DFT results

WSeTe, 2D form / DFT (LDA) / E_vac − EF 4.79 eV
cobalt chloride, 2D form / DFT (LDA) / E_vac − EF 6.14 eV
GeSeTe, 2D form, ε_biax = +0.5% in plane / vdW-DF-cx (remark: doubtful) / E_vac − EF 5.36 eV
TiSn2Se6, sheet, +1% biaxial strain in its plane / DFT-PBEsol / E_vac − EF 5.76 eV
ordered CdSe0.5Te0.5, 2D form / DFT (LDA) / E_vac − EF 5.29 eV
ordered ReSSe0.5Te0.5, 2D form, with the lattice vectors of W2S2SeTe / DFT-PBEsol (remark: doubtful) / E_vac − EF 4.66 eV
ordered SnSe0.5Te0.5, 2D form, with the lattice vectors of Ge2SeTe / DFT (LDA) / E_vac − EF 3.56 eV
ordered HfSe0.75Te1.25, 2D form, ε_biax = -0.75% in plane / DFT-PBEsol (remark: doubtful) / E_vac − EF 4.77 eV